Simulation summary

BrLuO, point defect Te_Br in a sheet, with 25% tellurium by r2SCAN => height between the outermost atoms 7.051 Å, mean distance from the doped site to its 3 nearest neighbours 3.187 Å, change in area per atom -1.243 %
Al2CO [I-42d], N substituting for O, 1 in 8 by r2SCAN => lattice constant a 4.429 Å, lattice constant c 9.114 Å, mean distance from the doped site to its 4 nearest neighbours 1.900 Å, change in volume per atom 0.292 %
Pt₅Rh₄Zn [P4/mmm, No. 123], (101) face, 10.8 Å thick by PBEsol => mean distance to the nearest neighbour 2.623 Å, distance between the film's outermost nuclei 9.914 Å, shortest distance between two atoms 2.554 Å
In₂Te₅ [C2/m, No. 12], point defect V_Te× (next to 4 Te), 35-atom simulation cell by HSE06+D3(BJ) => calculated widest gap near the Fermi level 0.439 eV, calculated gap between filled and empty levels 0.439 eV, net spin moment of the cell 2 μB, largest spin moment on one atom 0.302 μB
AuCu₂La₄Ru [Pmm2, No. 25] by r2SCAN+SOC => volume 25.5 Å³ per atom
AsNaSr [F4̄3m, No. 216] by rVV10 (remark: doubtful: it includes the strain energy of another functional's geometry) => energy of formation -0.87 eV per atom
La2Pt3As [Fmmm], Zn substituting for As, 1 in 6 by r2SCAN => density of states within about 0.4 eV of the Fermi level 0.478 states/eV per atom
Rh₃Ta₄ [P6/mmm, No. 191], point defect V_Rh×, 28-site supercell, μ_Rh at the Rh-rich limit by HSE06 (remark: doubtful: it includes the strain energy of another functional's geometry) => defect formation energy 3.70 eV
Ir₆MoRh [P6̄m2, No. 187], point defect Nᵢ×, 24-atom simulation cell by r2SCAN+SOC => density of states within about 0.4 eV of the Fermi level 0.873 states/eV per atom
Ti3W4, (0001) film, about 13 Å thick ({111} on the underlying cubic axes) by HSE06 => calculated band gap 0.00 eV
MgV2O6 [C2/m], H substituting for O (2-fold site), 1 in 36 by N12 (remark: doubtful: it includes the strain energy of another functional's geometry) => substitution energy 3.82 eV
Br₄InK₂Na [P2/m, No. 10], point defect Pb_Na, substituted fraction x = 1/4 by PBEsol => net spin moment of the cell 1 μB, largest spin moment on one atom 0.350 μB